DFT results

Task: estimate the WC result for Ag_Cu (site 2 of 2) in Cu2GaAlS2Se2 (space group #5) (1 in 10).
Answer: theoretical width of the largest electronic gap close to EF 1.056 eV and theoretical energy gap between occupied and unoccupied states 1.056 eV

Q: What does PBEsol give for a (0001) slab of Ni2Se3 (space group #167) (10.4 Å film)?
A: The nearest-neighbor distance averaged over all atoms is 2.375 Å, the z_max − z_min of the slab's atomic positions is 7.640 Å and the smallest interatomic separation is 2.360 Å.

Q: What does r2SCAN+rVV10 give for Ge_S (q = 0) (4-fold site) in GeS (space group #38) (24-atom cell, Ge-rich)?
A: The formation energy is 1.9 eV.

Q: What does PBEsol give for a neutral Rh vacancy in Sr6RhPt (space group P-31c) (32-atom cell, from the pure elements)?
A: The formation energy is 0.4 eV.